First-principles data

Crystal, Symmetry, Case, lab value, Method, Result
Ca3HgFe12Ti16O48, "R3, #146", -, -, r2SCAN+U, D_calc 5.01 g cm⁻³; decomposition energy (negative if stable) 58 meV atom⁻¹
Te2SO7, Pmn21, -, density = 4.61 g/cm³ (calculated from X-ray cell), r2SCAN+rVV10, D_calc 4.65 g cm⁻³; decomposition energy (negative if stable) -45 meV atom⁻¹; cohesive energy (E_coh) 4.07 eV atom⁻¹
pyrochlore Bi2Ru2O7, -, -, -, r²SCAN, D_calc 8.81 g cm⁻³; decomposition energy (negative if stable) 6 meV atom⁻¹; cohesive energy (E_coh) 4.57 eV atom⁻¹; DOS at the Fermi level 0.24 per eV per atom
Th8Pd30Zn2N, "P4/mmm, #123", no spin, -, r²SCAN, D_calc 12.04 g cm⁻³; cohesive energy (E_coh) 5.08 eV atom⁻¹; DOS at the Fermi level 0.24 per eV per atom
Cu32F, "P-43m, #215", no spin, -, r²SCAN, D_calc 8.91 g cm⁻³; cohesive energy (E_coh) 3.80 eV atom⁻¹; DOS at the Fermi level 0.286 per eV per atom
Al2SnO5, "C2/c, #15", -, -, r2SCAN+rVV10, D_calc 5.28 g cm⁻³; decomposition energy (negative if stable) 63 meV atom⁻¹; cohesive energy (E_coh) 5.93 eV atom⁻¹
CaCr4C4, "I4/m, #87", -, -, r2SCAN+rVV10, D_calc 5.10 g cm⁻³; decomposition energy (negative if stable) 21 meV atom⁻¹; cohesive energy (E_coh) 5.43 eV atom⁻¹; DOS at the Fermi level 0.36 per eV per atom
Y2Pd5Zn5, "Pmmm, #47", -, -, r²SCAN, D_calc 8.42 g cm⁻³; decomposition energy (negative if stable) 19 meV atom⁻¹; cohesive energy (E_coh) 3.70 eV atom⁻¹; DOS at the Fermi level 0.44 per eV per atom
Zn2AlAsS2, "P3m1, #156", -, -, r²SCAN, D_calc 3.96 g cm⁻³; decomposition energy (negative if stable) 12 meV atom⁻¹; cohesive energy (E_coh) 3.40 eV atom⁻¹
Gd8Lu7RhO24, P-1, -, -, r²SCAN, D_calc 9.16 g cm⁻³; decomposition energy (negative if stable) 50 meV atom⁻¹; cohesive energy (E_coh) 6.97 eV atom⁻¹
Ti4GeN3, "P6_3/mmc, #194", -, -, r2SCAN+rVV10, D_calc 5.76 g cm⁻³; decomposition energy (negative if stable) 9 meV atom⁻¹; cohesive energy (E_coh) 6.45 eV atom⁻¹; DOS at the Fermi level 0.44 per eV per atom
PbHfS3, "Pnma, #62", -, "density = 6.84 g/cm³ (orthorhombic, X-ray density)", r2SCAN+rVV10, D_calc 6.82 g cm⁻³; decomposition energy (negative if stable) -17 meV atom⁻¹; cohesive energy (E_coh) 5.17 eV atom⁻¹